cubic InP (F-43m, cubic), K-on-In substitution / r2SCAN+rVV10 / d_min(K–P), q = 0 2.94 Å / K off-site displacement, q = 0 1.32 Å / d_min(K–P), q = -1 2.79 Å / K off-site displacement, q = -1 1.05 Å / d_min(K–P), q = -2 2.84 Å / K off-site displacement, q = -2 1.07 Å